formula; system; theory; remark; result
unsupported 5-cation-layer ZrO2 (111) slab cleaved from the monoclinic P21/c phase; 4 O replaced by NH on each surface per 49 Å² cell; r²SCAN+rVV10; not checked against measurements; "avg. bond length of surface N (CN = 4) 2.17 angstrom; mean Bader charge q_B of μ_4-N at the surface -1.65 e; ⟨M–NH⟩ bond length for surface NH shared by 3 metal centers 2.28 angstrom; average Bader charge of surface NH bonded to 3 cations -1.27 e; ⟨M–NH2⟩ bond length for surface NH2 shared by 2 metal centers 2.31 angstrom; average Bader charge of surface NH2 bonded to 2 cations -0.66 e"
unsupported 5-cation-layer HfO2 (111) slab cleaved from the monoclinic P21/c phase; 2 O replaced by NH on each surface per 49 Å² cell; r²SCAN+rVV10; not checked against measurements; "avg. bond length of surface N (CN = 4) 2.13 angstrom; mean Bader charge q_B of μ_4-N at the surface -1.70 e; ⟨M–NH2⟩ bond length for surface NH2 shared by 2 metal centers 2.30 angstrom; average Bader charge of surface NH2 bonded to 2 cations -0.64 e; avg. bond length of surface O (CN = 2) 2.01 angstrom; mean Bader charge q_B of μ_2-O at the surface -1.29 e"
free-standing wz-GaN(0001) (bulk space group P6_3mc, thickness of 4 cation layers); 3 H⁺ on the negative surface balanced by as many OH⁻ on the positive surface, adsorbed in a 35 Å² (2×2) cell; r²SCAN+rVV10; not checked against measurements; "mean cation–N bond length for 4-coordinate N on the positively polarized surface 1.97 angstrom; ⟨q_Bader⟩ of N_4c at the positive polar surface -1.59 e; mean distance from NH to its 3 neighboring cations at the surface with positive polarization charge 2.05 angstrom; Bader charge averaged over NH species bonded to 3 cations at the surface with positive bound charge -1.05 e; mean distance from NH2 to its 2 neighboring cations at the surface with positive polarization charge 2.06 angstrom; Bader charge averaged over NH2 species bonded to 2 cations at the surface with positive bound charge -0.54 e"
unsupported 6-cation-layer Hf0.5Zr0.5O2 (110) slab cleaved from the tetragonal P42/nmc phase; indexed on a 3.6 × 3.6 × 5.2 Å cell, Hf and Zr in alternate planes, with 1 × (3 O replaced by 2 N) on each face per 26 Å² cell; r²SCAN+rVV10; "not checked against measurements; the film left that phase as it relaxed, and what it became depends on the search"; "mean d(M–N_4c) on the lower-E_vac face 2.19 angstrom; Bader charge averaged over N sites bound to 4 cations on the face of lower vacuum level -1.73 e; mean d(M–O_2c) on the lower-E_vac face 2.03 angstrom; Bader charge averaged over O sites bound to 2 cations on the face of lower vacuum level -1.29 e"